## Cs₄PbMnSe₄ in I222
DFT-PBE results
max. atomic moment: 4.14 μB
spontaneous magnetization: 0.00 T
energy advantage of parallel spin alignment over the best alternative arrangement: -1 meV per magnetic atom

## Ba2EuBiO6 in C2/m
DFT-r2SCAN results
max. atomic moment: 5.91 μB
spontaneous magnetization: 0.00 T

## NaPrCr₂O₆ in Cmmm
DFT-r2SCAN results
remark: 4f moments left out
max. atomic moment: 1.57 μB
spontaneous magnetization: 0.00 T
magnitude of the spin polarization at the Fermi level: 0.0 %
energy advantage of parallel spin alignment over the best alternative arrangement: -74 meV per magnetic atom

## ZnFeOCl3 in P21
r2SCAN+U+rVV10 results
max. atomic moment: 3.54 μB
spontaneous magnetization: 0.00 T
energy advantage of parallel spin alignment over the best alternative arrangement: -320 meV per magnetic atom

## Mn₄FeCoAl₂ in P4̄m2
r2SCAN+rVV10 results
max. atomic moment: 3.51 μB
spontaneous magnetization: 0.21 T
magnitude of the spin polarization at the Fermi level: 34 %
energy advantage of parallel spin alignment over the best alternative arrangement: -193.6 meV per magnetic atom

## NaSrFeF₆ in P2₁2₁2₁
r2SCAN+U results
remark: the magnetic order is undecided
max. atomic moment: 4.08 μB
spontaneous magnetization: 0.45 T
energy advantage of parallel spin alignment over the best alternative arrangement: 0.0 meV per magnetic atom

## pyrochlore Ca₂Os₂O₇
DFT-r2SCAN results
max. atomic moment: 1.09 μB
spontaneous magnetization: 0.00 T
energy advantage of parallel spin alignment over the best alternative arrangement: -222 meV per magnetic atom

## NiFe₅O₈ in R3̄m
DFT-r2SCAN results
max. atomic moment: 3.68 μB
spontaneous magnetization: 0.48 T
magnitude of the spin polarization at the Fermi level: 100 %
energy advantage of parallel spin alignment over the best alternative arrangement: -273 meV per magnetic atom